Calculated properties

## parallel two-layer stack with SnSe2 (AbC) below and CdCl2 (BcA) above, stacking listed bottom to top, anions in uppercase, layers strained to a common in-plane lattice constant
RPA@PBEsol on r²SCAN+rVV10 geometries results
remark: not checked against measurements; sensitive to the layer spacing, which this method didn't relax
ΔE_stack vs. AbC AbC: -1.72 meV per unit cell